Computed values

Crystal & Symmetry & Case & Method & Remark & ρ(300 K) [μΩ-cm] & experiment \\
\hline
Ni2SnSb & P-6m2 & +1.2% biaxial strain in the (0001) plane & DFT-PBEsol & - & 7.3 & - \\
SrAl2 & P4/nmm & - & DFT-r2SCAN & doubtful & 49.5 & - \\
NbW$_2$Pt$_3$ & No. 123 & - & DFT-PBEsol & - & 17.8 & - \\
ZrSi$_2$ & No. 180 & - & DFT-r2SCAN & - & 25.8 & ZrSi2 (phase not stated): resistivity 35 μΩ cm (single crystal, high-purity bulk) \\
body-centered cubic W & - & - & DFT-r2SCAN & - & 5.0 & resistivity 5.65 μΩ cm (bulk) \\
hcp Zr & - & [11$\bar{2}$0], [0001] shear strain component = +1.5% & DFT-r2SCAN & - & 43.0 & unstrained Zr (α, hcp, P63/mmc): resistivity 41 μΩ cm (298 K) \\
ZrMoN$_2$ & No. 174 & - & DFT-PBEsol & doubtful & 40.3 & - \\
Zr$_2$PdPt$_3$Al$_2$ & No. 156 & constrained to the Zr$_2$PdNi$_3$Al$_2$ lattice & DFT-r2SCAN & - & 18.1 & - \\
LaTiPt$_2$Ga & No. 119 & - & DFT-PBEsol & - & 63.5 & - \\
Ta$_5$Mo & No. 65 & - & DFT-PBEsol & - & 15.9 & - \\
SrPt$_3$Cu$_2$ & No. 191 & - & DFT-PBEsol & - & 22.6 & - \\
TiPtNi$_2$ & No. 123 & - & DFT-PBEsol & - & 11.8 & - \\
CuO & P42/mmc & -1.2% uniaxial strain along [001] & DFT-r2SCAN & - & 37.0 & - \\
RuPt & P4/nmm & - & DFT-PBEsol & - & 8.7 & - \\
Pt5Pd & P4/mmm & - & DFT-r2SCAN & - & 12.0 & - \\
Nb2PtCu & I4/mmm & - & DFT-PBEsol & - & 13.0 & - \\